First-principles data

post-reactive complex for HfI$_{4}$ + Al(C$_{2}$H$_{5}$)$_{3}$ → Hf(C$_{2}$H$_{5}$)I$_{3}$ + Al(C$_{2}$H$_{5}$)$_{2}$I (ligand exchange, gas phase), singlet by ωB97M-V//ωB97X-D3(BJ) (remark: not checked against measurements) → enthalpy at 298 K relative to the separated reactants -90.7 kJ/mol
Si-substituted α-Ga$_{2}$O$_{3}$ (R-3c) ([Si] = 1.3×10²¹ cm⁻³, 3.12% of Ga sites), periodic array of neutral dopants, at the undoped r2SCAN lattice, no spin-orbit coupling by DFT (r2SCAN) (remark: the same calculation in HSE06 missed its lab check) → calculated change in the band gap (undoped host with as many electrons in jellium) -0.018 eV, optical effective mass (undoped host with as many electrons in jellium) 0.437 m_e, unscreened plasma energy (undoped host with as many electrons in jellium) 2.02 eV
tantalum hemicarbide (Ta$_{2}$C) (space group P$\bar{3}$m1, no. 164), O$_\text{i}$, most stable site, O taken from O2 gas by PBEsol on rescaled r2SCAN geometries (remark: not checked against measurements) → solution energy (without zero-point energy) -2.43 eV, solution energy (with zero-point energy from r2SCAN) -2.40 eV
zircon-type ZrSiO$_{4}$, Sr$_\text{Zr}$ by DD-RSH-CAM (remark: a further charge may be stable) → highest stable charge 0.00 e, lowest stable charge -2 e